DFT results

GaN in the NaCl (B1) structure containing 12.5% zinc and 12.5% zirconium on the metal sites, zero stress, one Ga36Zn6Zr6N48 special quasirandom structure (SQS); r2SCAN (remark: the same calculation in r2SCAN+rVV10 missed its lab check); energy relative to the wurtzite phase 648.0 meV per formula unit
layered hexagonal (held flat) ZnO with uncompensated vacancies on 2.08% of the O sites, supercell of Zn48O47, σ_ij = 0 for all components; PBEsol (remark: not checked against measurements); energy relative to the wurtzite phase 122.7 meV per formula unit
Yb-doped zinc-blende AlN (33.3% of cations replaced), zero stress, one Al32Yb16N48 special quasirandom structure (SQS); r2SCAN+rVV10 (remark: not checked against measurements); energy relative to the wurtzite phase 100.8 meV per formula unit
B3-type AlN with cation-site occupancies of 4.17% Ca and 2.08% Ta, zero stress, one Al45Ca2TaN48 special quasirandom structure (SQS); HSE06 on r2SCAN+rVV10 geometries (remark: not checked against measurements); energy relative to the wurtzite phase 72.1 meV per formula unit